DFT results

[GLLB-SC] SbB3O6 [#5]: calculated Eg,dir − Eg (GLLB-SC) = 0.45 eV
[GLLB-SC] SrSn2O3 [Pcca]: calculated Eg,dir − Eg (GLLB-SC) = 0.23 eV